Computed values

HfTiSnS6 in R-3, +1.5% uniaxial strain along [11-20] / HSE06+D3 / mean transverse strain: -0.331 %
orthorhombic lanthanum nickel selenide La2NiSe4 in Fmmm, orthorhombic / HSE06 / largest spin moment on one atom: 1.311 μB
orthorhombic ordered In0.6Al0.4Sb0.8As0.2 in Imm2, orthorhombic / PET-OMat-S (machine-learned potential) (remark: without LO-TO splitting) / top optical phonon: 309 cm-1
rhombohedral InGeTe3 in R-3, rhombohedral / PET-MAD-S 1.6+D3(BJ) (machine-learned potential) / shear modulus (Hill average): 14.78 GPa / Young's modulus (Hill average): 37.42 GPa / elastic constant C11: 71.51 GPa / elastic constant C12: 24.53 GPa / elastic constant C13: 13.01 GPa / elastic constant C33: 27.23 GPa